Calculated properties

A Ti-on-Si substitution (Ti(Si)) in 4H-carborundum (P63mc, No. 186) (4H, Si(k) site, neutral charge state) was studied in HSE06 (partly with r2SCAN force constants) + T-matrix (remark: not checked against measurements; from a small supercell, whose images affect the defect strongly), where its lowest-lying phonon scattering resonance frequency, phase-shift derived, sharp or broad equals 6.3 THz.

Within r2SCAN + T-matrix, the Al interstitial (Al(i)) in wurtzite gallium mononitride (P63mc, No. 186) (q = +3) (remark: not checked against measurements; the defect's scattering is probably a little low; a charged defect's resonance can depend on the cell's size) is found to have a lowest-lying phonon scattering resonance frequency, phase-shift derived, sharp or broad of 3.3 THz.

The C interstitial (C(i)) in α-aluminum(III) oxide (R-3c, No. 167) (q = +4) was studied in HSE06 (partly with r2SCAN force constants) + T-matrix (remark: not checked against measurements; the defect's scattering is probably a little low; a charged defect's resonance can depend on the cell's size), where its lowest-lying phonon scattering resonance frequency, phase-shift derived, sharp or broad equals 7.3 THz.

Within HSE06 (partly with r2SCAN force constants) + T-matrix, a Ta-on-Al substitution (Ta(Al)) in wurtzite aluminium nitride (P63mc, No. 186) (+1 charge state with 1 unpaired e⁻) (remark: not checked against measurements; the defect's scattering is probably a little low; a charged defect's resonance can depend on the cell's size; leaves out scattering by the defect's spin or reorientation; from a small supercell, whose images affect the defect strongly; the force constants are rough) is found to have a lowest-lying phonon scattering resonance frequency, phase-shift derived, sharp or broad of 2.4 THz.

Within r2SCAN + T-matrix, a vacancy on Sb's site in AlSb (F-43m) (charge +1) (remark: not checked against measurements; the defect's scattering is probably a little low; a charged defect's resonance can depend on the cell's size; a lower structure may have been missed; this charge state may not be the stable one) is found to have a lowest-lying phonon scattering resonance frequency, phase-shift derived, sharp or broad of 3.1 THz.

Within PBEsol (partly with r2SCAN force constants) + T-matrix, interstitial Al in BN (F-43m) (charge +1) (remark: not checked against measurements; the defect's scattering is probably a little low; a charged defect's resonance can depend on the cell's size; from a small supercell, whose images affect the defect strongly) is found to have a lowest-lying phonon scattering resonance frequency, phase-shift derived, sharp or broad of 5.3 THz.

Within r2SCAN + T-matrix, a Ge-on-Be substitution (Ge(Be)) in wurtzite beryllium monoxide (P63mc, No. 186) (q = +2) (remark: not checked against measurements; the defect's scattering is probably a little low; a charged defect's resonance can depend on the cell's size) is found to have a lowest-lying phonon scattering resonance frequency, phase-shift derived, sharp or broad of 5.3 THz.

An Y-on-In substitution (Y(In)) in ZnInGaO4 (IGZO) (R3m, No. 160) (modeled as ordered, uncharged defect) was studied in PBEsol (partly with r2SCAN force constants) + T-matrix (remark: not checked against measurements; the real, disordered material conducts heat much less well), where its lowest-lying phonon scattering resonance frequency, phase-shift derived, sharp or broad equals 2.5 THz.

The N interstitial (N(i)) in cubic boron monophosphide (q = +1) was studied in r2SCAN + T-matrix (remark: not checked against measurements), where its lowest-lying phonon scattering resonance frequency, phase-shift derived, sharp or broad equals 6.2 THz.

A C-on-In substitution (C(In)) in ZB indium monoarsenide (q = +1) was studied in PBEsol (partly with r2SCAN force constants) + T-matrix (remark: not checked against measurements; the defect's scattering is probably a little low; a charged defect's resonance can depend on the cell's size; from a small supercell, whose images affect the defect strongly; the host's gap nearly or wholly closes in this functional), where its lowest-lying phonon scattering resonance frequency, phase-shift derived, sharp or broad equals 2.5 THz.

Within HSE06 (partly with r2SCAN force constants) + T-matrix, interstitial Zn in beta-Si3N4 (P63/m) (neutral) (remark: not checked against measurements; this method makes the pure crystal's conductivity far too high; rough, as an atom is too loosely held to be harmonic) is found to have a lowest-lying phonon scattering resonance frequency, phase-shift derived, sharp or broad of 0.74 THz.

Ca on C's site in C (Fd-3m) (charge -2) was studied in PBEsol (partly with r2SCAN force constants) + T-matrix (remark: not checked against measurements; from a small supercell, whose images affect the defect strongly), where its lowest-lying phonon scattering resonance frequency, phase-shift derived, sharp or broad equals 3.9 THz.

Within PBEsol (partly with r2SCAN force constants) + T-matrix, a Pb-on-Ga substitution (Pb(Ga)) in ZB gallium monoarsenide (q = +1) (remark: not checked against measurements; the defect's scattering is probably a little low; a charged defect's resonance can depend on the cell's size; from a small supercell, whose images affect the defect strongly) is found to have a lowest-lying phonon scattering resonance frequency, phase-shift derived, sharp or broad of 1.5 THz.

Interstitial O in wurtzite InN (P63mc) (charge +1, 1 unpaired electron) was studied in r2SCAN + T-matrix (remark: not checked against measurements; the defect's scattering is probably a little low; a charged defect's resonance can depend on the cell's size; leaves out scattering by the defect's spin or reorientation; rough, as an atom is too loosely held to be harmonic), where its lowest-lying phonon scattering resonance frequency, phase-shift derived, sharp or broad equals 2.2 THz.

A C-on-Se substitution (C(Se)) in cubic zinc monoselenide (q = -2) was studied in PBEsol (partly with r2SCAN force constants) + T-matrix (remark: not checked against measurements; the defect's scattering is probably a little low; a charged defect's resonance can depend on the cell's size), where its lowest-lying phonon scattering resonance frequency, phase-shift derived, sharp or broad equals 2.9 THz.

K on Si's site in diamond cubic Si (Fd-3m) (neutral, 1 unpaired electron, K relaxed off the site) was studied in HSE06 (partly with r2SCAN force constants) + T-matrix (remark: not checked against measurements; leaves out scattering by the defect's spin or reorientation; from a small supercell, whose images affect the defect strongly; rough, as an atom is too loosely held to be harmonic), where its lowest-lying phonon scattering resonance frequency, phase-shift derived, sharp or broad equals 1.3 THz.